Crystal	Symmetry	System	Theory	Result
tetragonal Hg3SnSeTe3	P4/mmm	-	HSE06	wavenumber of the lowest-lying optical phonon at the Brillouin zone centre (negative if imaginary) -38.04 cm-1
Cr3Si-type Ti3Pt	-	+2% biaxial strain in (111), no Poisson relaxation	MEAM (force field)	wavenumber of the lowest-lying optical phonon at the Brillouin zone centre (negative if imaginary) 99.22 cm-1
trigonal Ta2Ti4C3	P3m1	-	PBEsol	wavenumber of the lowest-lying optical phonon at the Brillouin zone centre (negative if imaginary) -83.85 cm-1
tetragonal Cd2ZnSeTe2	I-4m2	+1.2% shear deformation between [001] and [100]	HSE06	wavenumber of the lowest-lying optical phonon at the Brillouin zone centre (negative if imaginary) 43.30 cm-1
tetragonal Mg6LaSc	P4/mmm	-	PET-OMat-S (machine-learned potential)	wavenumber of the lowest-lying optical phonon at the Brillouin zone centre (negative if imaginary) 53.62 cm-1
monoclinic IrSnSe	P2_1/c	-	r2SCAN	wavenumber of the lowest-lying optical phonon at the Brillouin zone centre (negative if imaginary) 84.09 cm-1
InGa2AlSb4	P-42m	+2% biaxial strain in the (001) plane	PBEsol	wavenumber of the lowest-lying optical phonon at the Brillouin zone centre (negative if imaginary) 44.19 cm-1
trigonal ordered CuS0.25Se0.25Te0.5	P3m1	ε_biax = +2% in the (10-10) plane	PBEsol	wavenumber of the lowest-lying optical phonon at the Brillouin zone centre (negative if imaginary) 34.99 cm-1
monoclinic PbCdSn2Se4	P2/m	uniaxial strain ∥ [100]: -0.75%	PBEsol	wavenumber of the lowest-lying optical phonon at the Brillouin zone centre (negative if imaginary) 33.13 cm-1
monoclinic NiTi	P2_1/m	-	HSE06	wavenumber of the lowest-lying optical phonon at the Brillouin zone centre (negative if imaginary) 162.4 cm-1
cubic SrHe2TiF6	Fm-3m	fixed CaHe2TiF6 cell	PBEsol	wavenumber of the lowest-lying optical phonon at the Brillouin zone centre (negative if imaginary) -98.70 cm-1; average high-frequency dielectric constant 2.205; directionally averaged long-wavelength refractive index 1.485; birefringence Δn (n_e − n_o) 0.000
cubic LiKHgTe	F-43m	-	PBEsol	wavenumber of the lowest-lying optical phonon at the Brillouin zone centre (negative if imaginary) 49.54 cm-1; birefringence Δn (n_e − n_o) 0.000